Task: estimate the TPSS result for a 2D sheet of aluminum nitride.
Answer: electron affinity 2.21 eV

Task: estimate the PBEsol result for a 2D sheet of hexagonal boron nitride in P$\bar{6}$m2 (1-layer).
Answer: electron affinity 1.28 eV
Experimentally, BN (cubic, F-43m) has an electron affinity of -0.3 eV.

Q: What does r2SCAN+SOC give for $\mathrm{Ta_{Nb}}$ in a sheet of NbWS$_4$ (1 in every 6 substituted) (remark: doubtful: it includes the strain energy of another functional's geometry)?
A: The substitutional energy is 0.03 eV.

Task: estimate the PBE result for the (110) face of rock-salt magnesium selenide (thickness t = 7.8 Å).
Answer: electron affinity 3.82 eV